| Formula | Space group | Theory | Remark | Magnetic moment per atom [Bohr magnetons per atom] |
|---|---|---|---|---|
| LiPmF4 | I41/a | r²SCAN | 4f moments left out | 0.00 |
| KMgSn | No. 129 | r²SCAN | - | 0.00 |
| ScHfCu | I4mm | GGA-PBE | - | 0.00 |
| Tm2S3 | No. 70 | HSE | 4f moments left out | 0.00 |
| Cs6GaBi3 | No. 11 | r²SCAN+rVV10 | - | 0.00 |
| Sr4CrOsTc2O12 | P21 | r²SCAN | - | 0.00 |
| Sr2Mn3AsP3 | Imm2 | r²SCAN | - | 0.00 |
| Ni4Cu2GaAl | Pmm2 | r²SCAN | - | 0.00 |